Calculations on WO2Cl2 + SiH2Cl2 → WO2(SiHCl2)Cl + HCl (silylation, gas phase) with ωB97M-V//ωB97X-D3(BJ) (remark: not checked against measurements) yield an enthalpy of reaction at 298 K of 118.4 kJ/mol, a Gibbs free energy of reaction at 100 °C and 1 bar of 123.1 kJ/mol, a Gibbs free energy of reaction at 200 °C and 1 bar of 125.4 kJ/mol, a Gibbs free energy of reaction at 300 °C and 1 bar of 127.6 kJ/mol and a Gibbs free energy of reaction at 400 °C and 1 bar of 129.9 kJ/mol.